First-principles data

Mo4RuTi5 in P4/mmm | PBEsol | heat of formation -0.20 eV per atom
C3Si7 in Cm | PET-OMAD-S (machine-learned potential) (remark: without LO-TO splitting) | highest optical phonon frequency at Γ 848 1/cm